First-principles data

PBE run on ZnCdO2 in Pmc2_1, +2% uniaxial strain along [001] finished: a-axis lattice constant = 3.410 angstrom, b-axis lattice constant = 6.002 angstrom, c = 5.672 angstrom, calculated density = 6.003 g/cc, ⟨d_NN⟩ = 2.056 angstrom, min. O–1NN distance = 1.995 angstrom
PBEsol run on AlInCu2O4 in P2/m, +1.5% uniaxial strain along [010], other dimensions held finished: E(ε) − E(0) = 1.462 meV/atom, σ (uniaxial, tension positive) = 3.030 GPa
PBEsol run on aluminum vanadate in P-42_1m (remark: without LO-TO splitting) finished: ω_max(Γ) = 851 cm^-1
PBE run on Co3Ir in P-6m2, +1% biaxial strain in the (0001) plane finished: density of states within about 0.2 eV of the Fermi energy = 1.235 states/eV per atom, average band velocity magnitude at E_F = 2.635 10⁵ m/s, spin polarization around the Fermi energy = -4.55 %, highest spin moment of any atom = 1.746 Bohr magnetons
MACE-MPA-0+D3(BJ) (machine-learned potential) run on ZnHgS2 in P6_3mc finished: c44 = 18.80 GPa, isotropic Poisson ratio (VRH) = 0.357, longitudinal sound speed in the polycrystalline material = 3.958 km s⁻¹, shear sound speed (polycrystalline) = 1.867 km s⁻¹, Debye temperature Θ_D from the average sound velocity = 221.3 K
PBE run on Zr2PbBaO6 in Pmm2, +3% biaxial strain in the (100) plane, other dimensions held (remark: doubtful) finished: m_e* = 0.74 m_e
rigid-ion Morse (force field) run on SnTiSr2O6 in I4/m, -0.8% uniaxial strain along [100] (remark: doubtful: this method may have relaxed the cell to another structure than the given one) finished: E(ε) − E(0) = 0.610 meV/atom, σ (uniaxial, tension positive) = -1.916 GPa
HSE06 run on VTa3O10 in Pm finished: theoretical band gap = 2.91 eV